Computed values

With r2SCAN, we obtain for BaZrNbSe5 in P-1 a volume of 29.1 Å³/atom.
With r2SCAN+rVV10, we obtain for Li2GaAlTe4 in I-4 a calculated E_g of 2.01 eV.
With PBEsol+DMFT at 600 K with a fixed double counting, we obtain for Fe8Si in R-3 (double counting: fixed, bands: pbesol, kelvin: 600) a relative DMFT spectral weight of the magnetic ions at the poorer gap edge (taken as 0 for no gap or a gap set by a wide band) of 0.00 % and a DMFT average long-lived local moment per Fe atom of 1.73 Bohr magnetons.
Calculations on NaInSnSb in R-3m (start: HSE06) with G₀W₀@HSE06 with spin-orbit coupling yield a classification margin from one-shot GW of 0.21 eV, a signed inversion gap at the G0W0 level (negative when bands are inverted) of -0.21 eV and a lasting inversion energy from one-shot GW of -0.21 eV.
With r2SCAN+rVV10, we obtain for the (011) facet of monoclinic NH4Cu2F5·NH3 in Cc (remark: perhaps lowered by a distortion) an E_surf of 0.32 J/m².
Calculations on monoclinic RuS3Ti in Pm with r2SCAN+rVV10 yield a volume of 16.6 Å³/atom.
Calculations on monoclinic Ga2O3Pd in P2/m with r2SCAN (remark: the magnetic order is undecided) yield a net spin moment of 0.00 μB per atom.
With r2SCAN, we obtain for tetragonal Al4CuNi3 in P4/mmm a ρ of 6.01 g/cm3, an energy above the convex hull of competing phases of 11 meV/atom, a cohesive energy of 4.60 eV/atom and a DOS at the Fermi level of 0.31 per eV per atom.
Calculations on rhombohedral N2NaNb in R-3m with the relaxation of a second structure type (r2SCAN) yield a calculated shift in the Kohn–Sham gap upon conversion to the chalcopyrite polymorph of 1.46 eV and a (V_chalcopyrite − V_original)/V_original of 30.9 %.
Calculations on hexagonal Ag3Ni2O6 in P6_3/mcm with r2SCAN yield a maximum on-site magnetic moment of 0.11 Bohr magnetons, a magnetic polarization J of 0.09 T, a modulus of the electron spin polarization P(E_F) of 96 % and an energy advantage of parallel spin alignment over the best alternative arrangement of 18 meV per magnetic atom.
With r2SCAN+rVV10, we obtain for orthorhombic CN4Ni2Zr in Pmm2 a volume of 14.8 Å³/atom.
With r2SCAN+U+rVV10, we obtain for tetragonal BiO5Ti2 in P4/mmm a ρ of 5.57 g/cm3, an energy above the convex hull of competing phases of 270 meV/atom and a DOS at the Fermi level of 0.41 per eV per atom.
Calculations on Mn2GeTaSe6 in P312 with r2SCAN+rVV10 yield a ρ of 5.50 g/cm3, an energy above the convex hull of competing phases of 87 meV/atom, a cohesive energy of 4.21 eV/atom and a DOS at the Fermi level of 0.14 per eV per atom.
Calculations on Ti4CO2 in P-3m1 with r2SCAN+rVV10 yield a formation energy of -1.85 eV/atom.
Calculations on cubic HgPbPd2 in Fm-3m with r2SCAN+rVV10 yield a formation energy of -0.23 eV/atom.
Calculations on Hf2VAu in P4/nmm with r2SCAN yield a volume of 18.6 Å³/atom.
Calculations on orthorhombic Ag3O4V in Pnma (NM calculation) with r2SCAN yield a formation energy of -1.20 eV/atom.
Calculations on triclinic AuOSb in P-1 with r2SCAN+rVV10 yield a formation energy of -0.72 eV/atom.
Calculations on tetragonal Hg9Pd6Te2Zn in P-4m2 with r2SCAN+rVV10 yield a net spin moment of 0.00 μB per atom.
With r2SCAN+rVV10, we obtain for monoclinic As5LaSi3 in P2_1 a ρ of 4.78 g/cm3, an energy above the convex hull of competing phases of 102 meV/atom and a cohesive energy of 4.17 eV/atom.
Calculations on monoclinic As3Cu2SrTa in C2 with r2SCAN+rVV10 yield a ρ of 6.62 g/cm3, an energy above the convex hull of competing phases of 100 meV/atom and a cohesive energy of 4.51 eV/atom.
With HSE06, we obtain for Si2O3NH in P21 a calculated E_g of 6.59 eV.
With r2SCAN, we obtain for La2Pt5Bi in P-3m1 a volume of 22.7 Å³/atom.
Calculations on monoclinic Bi3O12RuSr2 in C2 with r2SCAN yield a volume of 15.5 Å³/atom.
With r2SCAN+rVV10, we obtain for trigonal N4Sc2Sn3 in P3m1 a volume of 17.7 Å³/atom.
With PBEsol+DMFT at 600 K with a fixed double counting, we obtain for monoclinic Cr3S4 (double counting: fixed, bands: pbesol, kelvin: 600) a relative DMFT spectral weight of the magnetic ions at the poorer gap edge (taken as 0 for no gap or a gap set by a wide band) of 0.00 % and a DMFT average long-lived local moment per Cr atom of 3.24 Bohr magnetons.
With r2SCAN, we obtain for tetragonal CdGe2Tb2 in P4/mbm a formation energy of -0.84 eV/atom.
With r2SCAN+rVV10, we obtain for monoclinic ClF3Tc in Pc a formation energy of -1.95 eV/atom.
Calculations on rhombohedral Al2Ge2Mn6Ti3 in R-3m with PBEsol yield a bulk modulus B of 196 GPa.
Calculations on rhombohedral Ge3Ru16Sb4Sc2V6Zn in R-3m (double counting: fixed, bands: r2scan, kelvin: 600) with r2SCAN+DMFT at 600 K with a fixed double counting yield a relative DMFT spectral weight of the magnetic ions at the poorer gap edge (taken as 0 for no gap or a gap set by a wide band) of 0.00 %.
Calculations on hexagonal IrSbZn2 in P6_3cm with r2SCAN+rVV10 yield a formation energy of -0.09 eV/atom.
Calculations on triclinic Hf3Te5 in P-1 with r2SCAN+rVV10 yield a net spin moment of 0.00 μB per atom.